At the r²SCAN+rVV10 level, Tl₂GeO₃ (Cmc2₁) shows a layer thickness between outermost nuclei of 5.12 Å, a layer spacing in the crystal of 7.87 Å and a shortest contact between layers of 3.73 Å.
At the HSE06 level, the Sn-C pair (Sn_Ga–C_N) in gallium(III) nitride (GaN) (remark: the host may rearrange around C_N(+3)) shows a binding energy (positive if they attract) (Fermi level at the valence band's top) of -0.09 eV.
At the r2SCAN level, the (101) surface of SrCu2(SeO3)2Cl2 (P21) (ending in Cl over CuCl, SeO and SrO) shows a moment within spheres of topmost atoms (Cu) of 0.61 μB.
According to HSE06, a N atom occupying a Te lattice site in MgCd₄Te₅ (I4̄m2) (4f site at (0, 0.5, 0.05)) has a transition level above valence band (+1/0) of 0.03 eV, a transition level below conduction band (+1/0) of 1.83 eV, a transition level above valence band (0/-1) of 0.07 eV and a transition level below conduction band (0/-1) of 1.79 eV.
According to DD-RSH-CAM, the W interstitial in rhombohedral yttrium oxyfluoride (R3̄m) (remark: further charges may be stable) has an emission width at 300 K (electron capture at charge +3) of 0.64 eV.
At the r²SCAN+rVV10 with HSE06 band edges level, interstitial Te in NiAs-type magnesium telluride (P6₃/mmc) shows a transition level above valence band (+2/0) of 0.14 eV and a transition level below conduction band (+2/0) of 1.37 eV.
According to r²SCAN with HSE06 band edges, a vacant Zn site in ZnBe₃Te₄ (P4̄3m) (growth conditions most conducive to defect formation) (remark: further charges may be stable) has a formation energy with Fermi level in mid gap of 0.26 eV.
According to r²SCAN+U+rVV10, KFeH4P4O14 (P-1) has an exfoliation energy without relaxing the layer of 97.7 meV/Å², a layer spacing in the crystal of 7.62 Å and a shortest contact between layers of 1.51 Å.